Computed values

compound; theory; Ga-Br distance (new bond, first product) [Å]; first-product Mayer bond order for the newly created Ga–Br bond; first product's Hirshfeld charge on gallium [e]; B-F bond length in the second product (bond formed by the reaction) [Å]; Mayer bond order (MBO) of the newly formed B–F bond in the second product; q(B) (Hirshfeld, second product) [e]
gas-phase ligand-exchange reaction GaF3 + BBr3 → GaBrF2 + BBr2F; ωB97X-D3(BJ); 2.23; 1.21; 0.68; 1.31; 1.29; 0.20